Relaxed structures from a DFT study of a Ge dangling bond (backed by two Si and one Ge) near the interface of SiO2 on relaxed Si0.75Ge0.25(001)

They can include metastable forms and reference structures, such as a clean host or a free molecule. Learned potentials proposed many of the starting structures, and made any amorphous part.

A reaction's end (Ge24H5O72Si112, charge +1), relaxed in HSE06:
213
Lattice="10.9898 0 0 0 10.9898 0 0.0872 0.6446 30.3031" pbc="T T T"
H 2.728 8.348 0.06
O 10.621 5.271 0.174
O 10.911 0.361 0.34
O 5.293 9.123 0.442
O 3.519 10.945 0.412
Ge 6.606 1.207 0.549
Ge 1.72 7.322 0.563
Si 4.687 4.715 0.727
Si 0.953 1.53 0.832
Si 6.566 6.264 0.751
Si 9.862 10.187 0.812
Si 9.498 4.372 0.918
Si 5.767 8.235 1.737
Si 2.735 0.406 1.809
Si 5.591 2.908 1.944
Si 2.87 5.704 1.905
Si 0.108 8.497 1.946
Si 8.198 0.212 2.063
Si 10.829 2.969 2.194
Si 8.201 5.665 2.285
Si 4.204 7.111 3.241
Si 1.538 9.832 3.244
Si 4.142 1.62 3.273
Si 1.444 4.337 3.275
Si 9.682 7.155 3.336
Si 6.939 9.671 3.282
Si 9.524 1.558 3.486
Si 6.92 4.155 3.477
Ge 5.499 0.121 4.603
Si 2.858 8.465 4.645
Ge 0.063 0.145 4.667
Si 2.798 2.975 4.664
Ge 0.05 5.699 4.673
Ge 5.497 5.653 4.681
Si 8.334 8.459 4.731
Si 8.274 2.912 4.888
Ge 6.867 1.491 6.133
Ge 1.435 1.587 6.068
Si 4.125 4.303 6.1
Si 9.68 4.323 6.124
Ge 6.941 7.047 6.076
Ge 1.457 7.103 6.064
Si 4.159 9.792 6.077
Si 9.679 9.796 6.116
Si 2.808 0.174 7.442
Si 5.539 8.445 7.435
Si 5.496 2.931 7.463
Si 0.05 2.951 7.462
Si 2.792 5.685 7.457
Si 8.307 5.672 7.474
Si 0.047 8.44 7.473
Si 8.313 11.147 7.482
Si 4.138 1.564 8.809
Si 9.662 1.577 8.805
Si 1.433 4.299 8.802
Si 6.929 4.276 8.795
Si 4.16 7.079 8.783
Si 9.645 7.071 8.814
Si 1.445 9.795 8.811
Si 6.931 9.78 8.801
Ge 5.523 5.671 10.149
Si 8.314 2.94 10.168
Si 2.805 2.95 10.159
Ge 11.002 5.645 10.169
Si 2.819 8.436 10.172
Si 8.282 8.444 10.168
Ge 0.05 11.173 10.19
Ge 5.542 11.17 10.173
Si 4.156 4.287 11.54
Si 9.632 9.786 11.544
Ge 1.455 1.611 11.604
Ge 6.949 1.59 11.594
Si 9.638 4.276 11.584
Ge 1.435 7.032 11.556
Ge 6.91 7.074 11.577
Si 4.174 9.786 11.561
Si 5.56 3.024 12.933
Si 2.773 5.58 12.928
Si 8.285 5.663 12.921
Si 10.98 8.401 12.872
Si 2.885 11.196 12.925
Si 11.025 2.972 12.986
Si 5.488 8.427 12.968
Si 8.321 11.152 12.951
Si 1.385 9.82 14.104
Si 4.26 1.627 14.277
Si 9.64 1.603 14.299
Si 6.882 4.418 14.336
Si 4.075 6.991 14.252
Si 9.653 7.002 14.262
Si 6.967 9.737 14.28
Si 1.433 4.278 14.396
Si 2.537 8.314 15.47
Si 8.31 3.052 15.608
Si 8.333 8.374 15.636
Ge 0.044 11.129 15.591
Ge 5.77 11.276 15.628
Si 2.82 2.852 15.715
Ge 0.066 5.746 15.772
Ge 5.468 5.806 15.776
H 3.897 9.011 15.928
Si 1.924 0.888 16.81
Si 10.098 9.353 16.842
Ge 3.851 10.424 16.845
Si 7.159 1.653 17.033
Si 0.834 7.702 17.008
Si 4.189 4.242 17.067
Si 6.893 7.245 17.128
Ge 9.781 4.149 17.152
H 10.798 3.079 17.577
O 8.373 1.014 17.947
O 7.555 6.112 18.073
O 3.279 5.109 18.163
O 6.311 8.381 18.168
H 3.888 9.661 18.157
Si 5.431 2.613 18.259
O 9.725 9.799 18.383
O 1.806 0.707 18.47
O 4.315 1.417 18.562
O 1.06 7.574 18.64
Si 8.717 5.373 18.911
Si 8.835 10.953 19.086
O 2.319 2.978 19.324
O 0.877 5.087 19.298
Si 2.9 1.501 19.378
Si 2.386 4.555 19.4
O 9.734 6.509 19.484
Si 6.458 9.05 19.643
O 7.467 10.303 19.648
O 5.916 3.102 19.72
Si 0.344 6.562 19.693
O 5 9.573 20.143
O 9.708 0.703 20.236
O 8.007 4.623 20.157
Si 6.566 4.164 20.738
O 6.991 7.987 20.749
O 2.977 4.93 20.837
O 3.165 1.06 20.887
O 5.536 5.399 20.864
O 3.801 7.385 20.885
O 0.75 6.881 21.207
Si 4.111 5.896 21.425
Si 4.202 8.868 21.378
Si 10.292 11.326 21.71
O 2.887 9.676 21.82
O 0.892 0.53 21.909
O 10.009 9.755 21.901
O 6.77 3.417 22.136
Si 2.466 11.222 22.091
Si 6.747 8.043 22.36
O 5.28 8.71 22.592
O 9.506 1.173 22.832
Si 0.43 6.641 22.773
O 6.863 6.558 22.949
O 4.024 5.854 23.025
O 10.117 7.502 23.119
O 7.845 8.949 23.09
O 10.922 5.154 23.16
Si 9.45 8.944 23.168
O 3.011 0.628 23.549
O 1.746 6.999 23.646
Si 6.373 3.081 23.663
O 5.03 2.213 23.751
Si 9.095 1.848 24.242
O 7.529 2.164 24.276
Si 3.091 6.332 24.264
O 9.93 3.191 24.42
Si 7.043 5.879 24.409
O 6.217 4.486 24.456
Si 10.037 4.78 24.471
Si 3.951 1.396 24.626
O 8.597 5.502 24.554
O 9.858 9.546 24.569
O 2.772 5.042 25.157
O 3.893 7.405 25.161
O 3.043 2.463 25.414
O 9.386 0.913 25.512
O 6.483 6.94 25.502
O 4.64 11.421 25.737
O 10.82 5.207 25.806
Si 10.057 10.484 25.825
O 0.661 10.632 26.024
Si 3.154 3.869 26.183
Si 5.127 7.523 26.212
O 5.223 9.064 26.693
O 4.597 4.075 26.876
O 9.391 9.825 27.142
Si 4.486 10.465 27.051
O 2.905 10.248 27.309
O 2.149 3.868 27.417
Si 10.566 5.124 27.39
Si 1.426 10.842 27.43
O 4.872 6.607 27.517
O 9.073 5.644 27.743
O 1.346 1.411 27.776
O 10.705 3.597 27.954
Si 5.135 5.085 28.014
O 6.699 4.71 28.15
O 0.663 6.126 28.069
Si 1.167 2.927 28.254
O 5.057 11.088 28.452
Si 10.05 9.525 28.584
O 0.617 10.005 28.55
Si 7.942 5.431 28.87
O 10.086 7.977 28.984
Si 0.304 6.969 29.405
O 4.431 4.937 29.463
O 7.373 6.808 29.546
H 7.413 2.392 29.627
O 9.238 10.314 29.73
O 1.539 2.997 29.816
O 8.559 4.483 30.048
Si 5.069 11.218 30.091

A reaction's end (Ge24H5O72Si112, charge +1), relaxed in HSE06:
213
Lattice="10.9898 0 0 0 10.9898 0 0.0872 0.6446 30.3031" pbc="T T T"
H 2.722 8.345 0.064
O 10.613 5.273 0.177
O 10.905 0.358 0.342
O 5.287 9.119 0.445
O 3.513 10.942 0.414
Ge 6.6 1.205 0.554
Ge 1.714 7.319 0.566
Si 4.682 4.713 0.729
Si 0.947 1.527 0.833
Si 6.562 6.261 0.753
Si 9.856 10.184 0.813
Si 9.492 4.37 0.921
Si 5.762 8.231 1.74
Si 2.728 0.403 1.811
Si 5.584 2.905 1.947
Si 2.864 5.702 1.908
Si 0.101 8.493 1.949
Si 8.193 0.208 2.065
Si 10.824 2.967 2.195
Si 8.194 5.661 2.289
Si 4.198 7.108 3.244
Si 1.53 9.829 3.247
Si 4.136 1.615 3.277
Si 1.438 4.334 3.278
Si 9.676 7.151 3.34
Si 6.934 9.667 3.285
Si 9.518 1.555 3.488
Si 6.913 4.152 3.481
Ge 5.492 0.116 4.607
Si 2.851 8.462 4.648
Ge 0.056 0.142 4.671
Si 2.792 2.972 4.668
Ge 5.49 5.649 4.686
Ge 0.043 5.695 4.677
Si 8.327 8.456 4.735
Si 8.267 2.908 4.891
Ge 6.859 1.487 6.137
Ge 1.428 1.584 6.072
Si 4.119 4.301 6.105
Si 9.672 4.319 6.128
Ge 6.934 7.044 6.081
Ge 1.451 7.099 6.068
Si 4.151 9.788 6.082
Si 9.672 9.793 6.12
Si 2.802 0.173 7.446
Si 5.528 8.438 7.44
Si 0.043 2.947 7.467
Si 5.489 2.928 7.467
Si 2.784 5.68 7.464
Si 8.3 5.669 7.48
Si 0.042 8.437 7.476
Si 8.303 11.142 7.486
Si 4.13 1.566 8.818
Si 9.654 1.573 8.809
Si 1.425 4.295 8.81
Si 6.922 4.272 8.8
Si 4.151 7.072 8.794
Si 9.641 7.068 8.818
Si 1.441 9.792 8.813
Si 6.918 9.774 8.804
Si 8.308 2.938 10.171
Si 2.798 2.95 10.174
Ge 10.998 5.644 10.177
Ge 5.513 5.658 10.16
Si 2.811 8.434 10.18
Si 8.271 8.437 10.167
Ge 0.044 11.168 10.19
Ge 5.529 11.165 10.178
Si 9.623 9.78 11.537
Ge 1.441 1.609 11.61
Ge 6.943 1.584 11.593
Si 4.142 4.286 11.568
Si 9.632 4.274 11.589
Ge 1.432 7.031 11.568
Ge 6.902 7.066 11.577
Si 4.164 9.784 11.573
Si 5.553 3.004 12.945
Si 8.27 5.653 12.925
Si 10.955 8.386 12.87
Si 2.846 11.173 12.937
Si 8.326 11.155 12.942
Si 11.022 2.977 12.993
Si 2.781 5.608 12.961
Si 5.491 8.426 12.968
Si 1.351 9.785 14.122
Si 4.229 1.608 14.292
Si 9.637 1.601 14.299
Si 6.87 4.406 14.346
Si 4.087 7.029 14.291
Si 9.637 6.988 14.27
Si 6.98 9.732 14.261
Si 1.427 4.292 14.403
Si 2.586 8.348 15.527
Si 8.295 3.032 15.609
Si 8.33 8.378 15.638
Ge 11.027 11.143 15.603
Ge 5.771 11.231 15.636
Si 2.818 2.876 15.722
Ge 11.034 5.731 15.784
Ge 5.474 5.809 15.784
Ge 3.654 10.281 16.33
Si 1.927 0.924 16.803
Si 10.097 9.354 16.842
Si 7.147 1.637 17.044
Si 0.826 7.695 16.977
Si 4.202 4.244 17.075
Si 6.886 7.258 17.134
Ge 9.754 4.14 17.164
H 10.764 3.07 17.602
O 8.366 0.993 17.944
O 7.55 6.14 18.097
O 3.287 5.096 18.176
O 6.289 8.4 18.169
H 3.188 9.378 18.193
Si 5.442 2.614 18.272
O 9.726 9.786 18.389
O 1.859 0.673 18.451
H 3.844 9.643 18.478
O 4.342 1.433 18.603
O 1.072 7.581 18.617
Si 8.717 5.395 18.922
Si 8.842 10.944 19.09
O 2.293 2.961 19.322
O 0.88 5.092 19.292
Si 2.917 1.497 19.376
Si 2.381 4.539 19.402
O 9.748 6.53 19.468
O 5.978 3.12 19.707
Si 0.358 6.574 19.677
Si 6.467 9.048 19.651
O 7.479 10.297 19.666
O 9.717 0.705 20.23
O 8.027 4.668 20.193
O 5.007 9.577 20.154
Si 6.585 4.182 20.748
O 2.976 4.917 20.839
O 6.988 7.977 20.751
O 3.158 1.056 20.89
O 5.533 5.398 20.863
O 3.801 7.383 20.884
O 0.76 6.886 21.197
Si 4.107 5.89 21.423
Si 4.203 8.863 21.388
Si 10.291 11.328 21.71
O 2.888 9.673 21.822
O 0.891 0.523 21.921
O 9.999 9.758 21.896
O 6.773 3.427 22.144
Si 2.466 11.22 22.096
Si 6.748 8.034 22.363
O 5.282 8.704 22.597
O 9.502 1.179 22.826
Si 0.435 6.644 22.762
O 4.021 5.851 23.023
O 6.859 6.55 22.952
O 10.121 7.504 23.108
O 7.845 8.941 23.092
O 10.927 5.158 23.156
Si 9.45 8.942 23.165
O 3.016 0.624 23.553
O 1.749 7.001 23.64
Si 6.375 3.083 23.669
O 5.033 2.212 23.754
Si 9.098 1.851 24.24
O 7.532 2.166 24.28
Si 3.091 6.332 24.263
O 9.934 3.194 24.414
Si 7.044 5.877 24.415
O 6.218 4.484 24.467
Si 10.041 4.783 24.467
Si 3.953 1.396 24.629
O 8.6 5.504 24.552
O 9.858 9.543 24.566
O 2.768 5.044 25.158
O 3.895 7.404 25.159
O 3.042 2.465 25.41
O 9.394 0.914 25.506
O 6.485 6.942 25.504
O 4.639 11.423 25.742
O 10.82 5.208 25.806
Si 10.059 10.483 25.822
O 0.663 10.625 26.022
Si 3.151 3.869 26.183
Si 5.127 7.523 26.212
O 5.222 9.063 26.693
O 4.592 4.075 26.878
O 9.39 9.827 27.14
Si 4.485 10.464 27.054
O 2.905 10.246 27.311
O 2.144 3.866 27.416
Si 10.562 5.122 27.389
Si 1.425 10.839 27.429
O 4.87 6.606 27.517
O 9.069 5.64 27.743
O 1.343 1.409 27.772
O 10.7 3.593 27.951
Si 5.131 5.085 28.015
O 0.658 6.121 28.072
O 6.695 4.709 28.151
Si 1.162 2.923 28.252
O 5.055 11.085 28.456
Si 10.047 9.525 28.582
O 0.614 10.003 28.55
Si 7.939 5.428 28.872
O 10.083 7.976 28.979
Si 0.298 6.968 29.406
O 4.426 4.938 29.465
O 7.37 6.805 29.549
H 7.406 2.389 29.631
O 9.234 10.312 29.729
O 1.531 2.993 29.815
O 8.555 4.48 30.049
Si 5.064 11.215 30.095
